compound; space group; system; theory; remark; result
V4WIn3; P4/mmm; -; MACE-MPA-0 (machine-learned potential); without LO-TO splitting; top zone-centre optical mode 229 cm^-1
CoP2; Pa-3; -; PBEsol; without LO-TO splitting; top zone-centre optical mode 415 cm^-1
GaAs3Sb4Se4Te8; Pm; -; vdW-DF2; -; average volume per atom 33.2 Å^3/atom
Sc3GaSb4Se4Te8; Pm; -; PET-OMAD-S+D3(BJ) (machine-learned potential); -; formation enthalpy -0.59 eV per atom
Zr2NbSe2Te4; P3m1; -; HSE06+D3(BJ); -; density of states N(E) averaged over approximately E_F ± 0.2 eV 0.276 states/eV per atom
Mg2HgZnSeTe3; P1; -; PET-OMat-S (machine-learned potential); -; "aggregate shear-wave velocity V_S 1.707 km/s; elastic Debye temperature θ_D 179.5 K"
Hf2NbVO8F2; Cm; at 4 GPa; PBEsol; -; average volume per atom 13.4 Å^3/atom
NaSrSbCl6; P312; in the unit cell of NaCaSbCl6; LDA; -; calculated energy band gap 3.23 eV